crystal & case & method & remark & energy of the crystal that it was cut from relative to the bulk monoclinic (P21/c) phase [meV per cation] \\
\hline
unsupported (001) nanosheet comprising 2 cationic layers of orthorhombic Pbcn-Hf$_{0.5}$Zr$_{0.5}$O$_{2}$ & indexed on a 5.0 × 5.7 × 5.2 Å cell, Hf and Zr in alternate planes, bare & one-shot HSE06 on r²SCAN+rVV10 orbitals and geometries & not checked against measurements & 82.6 \\